Q: What does r2SCAN+D3(BJ)+SOC give for AsGa₄NP₂(112̄0) surface [P3m1, #156] (film thickness 7.4 Å) (remark: doubtful: it includes the strain energy of another functional's geometry)?
A: The surface energy is 0.6 J/m2.

Task: estimate the PBEsol result for Co₆Fe₅Ga(001) surface [Immm, #71] (film thickness 17.9 Å).
Answer: surface energy 2.8 J/m2

Task: estimate the HSEsol result for Al₂Cu₄Ni(010) surface [Cm, #8] (film thickness 3.6 Å) (remark: doubtful: it includes the strain energy of another functional's geometry).
Answer: surface energy 1.8 J/m2

Task: estimate the r2SCAN+SOC result for the (11-20) surface of ZrV3C4 [R-3m] (7.5 Å film) (remark: doubtful: it includes the strain energy of another functional's geometry).
Answer: surface energy 2.9 J/m2

Q: What does PBEsol give for Pd₂Se₃(0001) surface [R3̄c, #167] (film thickness 10.9 Å)?
A: The surface energy is 0.2 J/m2.

Q: What does EAM (force field) give for Ag₃Pt(010) surface [C2/m, #12] (film thickness 7.1 Å)?
A: The surface energy is 1.4 J/m2.

Task: estimate the PBEsol result for BiLi₉Sb₂(001) surface [Immm, #71] (film thickness 6.9 Å).
Answer: surface energy 0.6 J/m2

Task: estimate the HSE06 result for the (111) surface of Ti6In2O [Fm-3m] (9.5 Å film) (remark: doubtful: it includes the strain energy of another functional's geometry).
Answer: surface energy 2.1 J/m2

Task: estimate the r2SCAN+SOC result for the (001) surface of Rb2SrSnTe4 [I-42m] (11.9 Å film) (remark: doubtful: it includes the strain energy of another functional's geometry).
Answer: surface energy 0.5 J/m2

Q: What does HSE06 give for InPSr(100) surface [P4/nmm, #129] (film thickness 6.4 Å) (remark: doubtful: it includes the strain energy of another functional's geometry)?
A: The surface energy is 0.8 J/m2.

Q: What does r2SCAN+SOC give for Al₃Ir₂RhZr₃(101̄0) surface [P6̄2m, #189] (film thickness 12.2 Å) (remark: doubtful: it includes the strain energy of another functional's geometry)?
A: The surface energy is 2.2 J/m2.

Task: estimate the vdW-DF3-opt1 result for AuPt(100) surface [Cmmm, #65] (film thickness 5.6 Å) (remark: doubtful: it includes the strain energy of another functional's geometry).
Answer: surface energy 2.1 J/m2

Q: What does EAM (force field) give for CuMoTi₂(110) surface [P4/mmm, #123] (film thickness 8.9 Å)?
A: The surface energy is 1.7 J/m2.

Task: estimate the r2SCAN result for Al₅CoNi₂Ru₂(110) surface [P4/mmm, #123] (film thickness 4.2 Å).
Answer: surface energy 2.2 J/m2

Q: What does MS-B86bl give for the (110) surface of BeGeSb2 [I-42d] (10.3 Å film) (remark: doubtful: it includes the strain energy of another functional's geometry)?
A: The surface energy is 0.7 J/m2.

Q: What does PBEsol+D3(BJ) give for aluminium antimonide(100) surface [P4₂/mnm, #136] (film thickness 18.7 Å) (remark: doubtful: it includes the strain energy of another functional's geometry)?
A: The surface energy is 0.6 J/m2.

Q: What does r2SCAN give for the (11-20) surface of YbAl2Si2 [P-3m1] (12.4 Å film)?
A: The surface energy is 1.1 J/m2.

Q: What does PBEsol give for In₄N₅Sc(010) surface [Cm, #8] (film thickness 7.0 Å)?
A: The surface energy is 1.5 J/m2.

Q: What does HSE06 give for Ga₄InP₅(100) surface [I4̄m2, #119] (film thickness 3.9 Å)?
A: The surface energy is 0.6 J/m2.

Q: What does PBEsol give for the (111) surface of VPd3 [Pm-3m] (6.6 Å film) (remark: doubtful)?
A: The surface energy is 1.9 J/m2.

Q: What does HSE03 give for R-niobia(010) surface (film thickness 3.8 Å) (remark: doubtful: it includes the strain energy of another functional's geometry)?
A: The surface energy is 0.6 J/m2.

Task: estimate the SevenNet-l3i5 (machine-learned potential) result for CaPPt(112̄0) surface [P6̄m2, #187] (film thickness 22.1 Å).
Answer: surface energy 0.9 J/m2

Q: What does r2SCAN give for CoYb₃(100) surface [Pnma, #62] (film thickness 7.1 Å) (remark: doubtful)?
A: The surface energy is 0.8 J/m2.

Task: estimate the PET-MAD-S 1.6 (machine-learned potential) result for CsLi₂Sb(100) surface [Pmmn, #59] (film thickness 19.1 Å).
Answer: surface energy 0.5 J/m2

Q: What does r2SCAN give for CuMg₂Sc₃(110) surface [P4/mmm, #123] (film thickness 9.2 Å)?
A: The surface energy is 1.2 J/m2.

Task: estimate the PBEsol result for the (10-10) surface of MgIrGe [P-62m] (11.4 Å film).
Answer: surface energy 1.7 J/m2

Q: What does r2SCAN give for BiGePt₂(010) surface [Pbcm, #57] (film thickness 7.3 Å) (remark: doubtful: it includes the strain energy of another functional's geometry)?
A: The surface energy is 0.7 J/m2.

Task: estimate the optB86b-vdW result for CsHNaP(112̄0) surface [P3m1, #156] (film thickness 5.1 Å) (remark: doubtful: it includes the strain energy of another functional's geometry).
Answer: surface energy 0.3 J/m2

Task: estimate the BEEF-vdW result for Al₂PSb(110) surface [I4̄2d, #122] (film thickness 4.1 Å) (remark: doubtful: it includes the strain energy of another functional's geometry).
Answer: surface energy 0.6 J/m2

Q: What does r2SCAN give for the (110) surface of Sr2MgBi2 [Cmc21] (9.4 Å film)?
A: The surface energy is 0.8 J/m2.

Q: What does PBEsol give for CoGa₄Sc₅(110) surface [P4/mmm, #123] (film thickness 6.8 Å)?
A: The surface energy is 1.4 J/m2.

Q: What does EAM (force field) give for Mo₅Ta(101̄0) surface [P3̄m1, #164] (film thickness 11.6 Å)?
A: The surface energy is 2.5 J/m2.